Simulation summary

Crystal	Space group	Case	Theory	Remark	Result
L11 PdPt	-	-	HSE06	-	minimum optical phonon frequency ω<sub>min</sub> at the Γ point (imaginary modes negative) 101.4 cm-1
Pd<sub>8</sub>Au<sub>2</sub>AlIn intermetallic	#2	-	LAK	doubtful: it includes the strain energy of another functional's geometry	mixing energy relative to Pd<sub>4</sub>AuIn and Pd<sub>4</sub>AuAl in the C2/m structure 5.459 meV per atom
NaSe<sub>3</sub> (sodium selenide)	#44	-	MS0	-	density of states N(E) averaged over approximately E<sub>F</sub> ± 0.2 eV 0.316 states/eV per atom; Fermi velocity averaged over the Fermi surface 4.571 10⁵ m/s
YZn<sub>3</sub>Ga<sub>4</sub> intermetallic	#123	-	r²SCAN	-	crystal density 6.548 g cm⁻³; average distance from each atom to its closest neighbor 2.571 Å; cell parameter a 4.303 Å; c-axis length 7.723 Å; average distance from the Zn site to the atoms in its nearest-neighbour shell 2.516 Å
CGe<sub>3</sub>PbSi<sub>3</sub>	#25	-	GFN1-xTB (tight binding)	-	minimum optical phonon frequency ω<sub>min</sub> at the Γ point (imaginary modes negative) 53.87 cm-1
C<sub>4</sub>HfMoSi<sub>2</sub>	#156	-1% biaxial strain in the (0001) plane	r²SCAN	without LO-TO splitting	maximum zone-center phonon frequency (no LO-TO splitting) 896 cm-1
BaLa intermetallic	#164	on the lattice of BaSr	WC	doubtful	Fermi velocity averaged over the Fermi surface 1.760 10⁵ m/s
BaRhCoSb<sub>2</sub> (barium rhodium cobalt antimonide)	#119	-	PBEsol+SOC	-	net magnetization 0.3 μ_B/atom
CSSc<sub>2</sub>	#194	-	mBEEF	-	formation enthalpy -1.5 eV per atom
RhB	Immm	-	r²SCAN	-	volume per atom 11 Å³ per atom
BeZn<sub>2</sub>PbTe<sub>4</sub> (beryllium zinc lead telluride)	#111	-	LDA	-	density of states N(E) averaged over approximately E<sub>F</sub> ± 0.2 eV 0.074 states/eV per atom
Al<sub>2</sub>InNSb<sub>2</sub>	#8	on the lattice of InGa2NSb2	PET-OMat-S (machine-learned potential)	without LO-TO splitting	maximum zone-center phonon frequency (no LO-TO splitting) 606 cm-1